Calculated properties

Experimentally, ZnIn2Se4 (defect chalcopyrite, I-4) has a density of 5.44 g/cm³. With r²SCAN+rVV10, we obtain for defect stannite ZnIn2Se4 (space group I-42m, No. 121) a ρ of 5.39 g cm⁻³ and a cohesive energy (E_coh) of 3.28 eV per atom.
Calculations on CuMgCrTe3 (space group R3m, No. 160) with r²SCAN+rVV10 yield a ρ of 5.94 g cm⁻³, an energy above the lowest-energy combination of other phases of 104 meV atom⁻¹, a cohesive energy (E_coh) of 3.33 eV per atom and a Fermi-level density of states of 0.23 per eV per atom.
Calculations on Sc8N5 (space group R-3m) with r2SCAN yield a ρ of 3.77 g cm⁻³, an energy above the lowest-energy combination of other phases of 28 meV atom⁻¹, a cohesive energy (E_coh) of 5.99 eV per atom and a Fermi-level density of states of 0.48 per eV per atom.
With r²SCAN+rVV10, we obtain for MoNi2ZnP3 (space group Pm, No. 6) a ρ of 6.56 g cm⁻³, an energy above the lowest-energy combination of other phases of 63 meV atom⁻¹, a cohesive energy (E_coh) of 4.49 eV per atom and a Fermi-level density of states of 0.28 per eV per atom.